{"compound": "Al2V4O13", "space_group": "C2/m", "method": "r2SCAN", "shear modulus [GPa]": 74, "Young's modulus [GPa]": 192}